Computed values

r2SCAN+U predicts that Ca2AlMoO6 in P21/c, No. 14 has a mean on site force constant (Ca) of 121 N/m, a mean on site force constant (Al) of 278 N/m, a mean on site force constant (Mo) of 553 N/m and a mean on site force constant (O) of 213 N/m.